Calculated properties

Compound & Space group & System & Theory & Remark & Energy of substitution [eV] \\
\hline
intermetallic YPdZn & P31m, trigonal & Au_Zn, 1 of 9 replaced & PET-OMat-S (machine-learned potential) & - & -0.4 \\
tantalum niobium aluminum boride (TaNb2AlB8) & P6/mmm, hexagonal & vanadium replacing tantalum, 1 of 4 replaced & PBEsol & - & -0.1 \\
intermetallic CoAuCuSn3 & P-3m1, trigonal & Fe_Cu, 1 of 6 replaced & r²SCAN+rVV10 & doubtful & 0.3 \\
wurtzite-stannite CCdTS & - & Zn_Cd, 1 of 4 replaced & SevenNet-l3i5 (machine-learned potential) & - & -0.3 \\
Ge7C & Pmm2, orthorhombic & Mn_Ge (site 1 of 5), 1 of 56 replaced & PET-OMat-S (machine-learned potential) & - & 1.3 \\
intermetallic LaPd6In & P4/mmm, tetragonal & Hg_In, 1 of 4 replaced & r2SCAN & - & 1.4 \\
Hg3Zn5S5Se3 & P3m1, trigonal & I_Se (next to 4 Hg), 1 of 9 replaced & BEEF-vdW & doubtful: it includes the strain energy of another functional's geometry & 0.2 \\
intermetallic CuSn2 & Fm-3m, cubic & Ga_Sn, 1 of 16 replaced & HSE06 & doubtful & -0.1 \\
strontium copper silicide (SrCu2Si2) & I4/mmm, tetragonal & Pt_Cu, 1 of 10 replaced & PET-MAD-S 1.6 (machine-learned potential) & - & -1.4 \\
hexagonal tantalum disilicide & - & La_Ta, 1 of 18 replaced & HSE06 & doubtful: it includes the strain energy of another functional's geometry & 4.0 \\
Pd3Ni5Ge4 & Pm & Cu substituting for Pd (site 1 of 3), 1 in 6 & r2SCAN & - & 0.8 \\
sudovikovite (platinum(IV) selenide) & - & Pb_Pt, 1 of 9 replaced & rev-vdW-DF2 & doubtful: it relaxed to a cell whose proportions differ from the given one's by over 8% & 1.2 \\
triclinic disilver dimolybdate & - & Mn_Ag (5-fold site), 1 of 8 replaced & PBEsol & - & -1.5 \\
Mg2Y3Au2AgIn & Cm, monoclinic & Pt_Au, 1 of 6 replaced & OFR2 & doubtful: it includes the strain energy of another functional's geometry & -0.7 \\
intermetallic LaCu6In6 & C2/m, monoclinic & Sn_In (site 2 of 3), 1 of 12 replaced & r2SCAN & - & 0.3 \\
A15 Nb3In & - & W_In, 1 of 8 replaced & r2SCAN & - & -0.4 \\
Ca3Ir4Sn4 & I-42m & Sb substituting for Sn, 1 in 12 & rev-vdW-DF2 & doubtful: it includes the strain energy of another functional's geometry & -0.1 \\
zirconium aluminum nitride (Zr5Al3N) & P6_3/mcm, hexagonal & P_N, 1 of 4 replaced & PBEsol & - & 1.4 \\
VPt3S2Se6 & - & Bi_S (next to 3 Pt) in a sheet, 1 of 6 replaced & r2SCAN & - & 1.0 \\
intermetallic LaPd4Zn8 & C2/m, monoclinic & Ni_Zn (14-fold site), 1 of 16 replaced & HSE06 & - & 0.4 \\
L12 Ag3In & - & Lu_Ag, 1 of 24 replaced & r²SCAN+SOC & doubtful & -0.7 \\
SrMgSc2Au4 & R-3m & Hf substituting for Sc, 1 in 8 & MACE-MPA-0 (machine-learned potential) & - & 0.8 \\
B8 aluminium phosphide & - & Sn_Al, 1 of 36 replaced & PET-MAD-S 1.6 (machine-learned potential) & - & 1.6 \\
intermetallic ScCu4Sn & F-43m, cubic & Li_Cu, 1 of 16 replaced & GAM & doubtful: it includes the strain energy of another functional's geometry & 0.4 \\
lutetium gold silicide (LuAuSi) & P-6m2, hexagonal & In_Si, 1 of 8 replaced & PET-OMAD-S (machine-learned potential) & - & 0.6 \\
ScBi2SbTe6 & Pm, monoclinic & As_Te (site 1 of 6), 1 of 24 replaced & rVV10 & doubtful & 1.0 \\
Cd2HgSeTe2 & C2, monoclinic & As_Te, 1 of 8 replaced & PBEsol+D3(BJ) & doubtful: it includes the strain energy of another functional's geometry & 1.0 \\
CdAl4As4Se & R3m & S substituting for As (site 1 of 4), 1 in 16 & r²SCAN+D3(BJ)-ATM & - & 0.3 \\
Pt3SeS5 & - & Sb substituting for Pt (next to 6 S) in a sheet, 1 in 9 & HSE06 & - & 1.3 \\
intermetallic V7Al & R-3m, rhombohedral & Ge_Al, 1 of 4 replaced & SevenNet-l3i5 (machine-learned potential) & - & -0.6 \\
inverse perovskite Ca3TlN & - & Pb_Ca, 1 of 24 replaced & optB88-vdW & doubtful: it includes the strain energy of another functional's geometry & 1.4 \\
L12 titanium trialuminide & - & Pt_Al, 1 of 24 replaced & optB88-vdW & doubtful: it includes the strain energy of another functional's geometry & -2.3 \\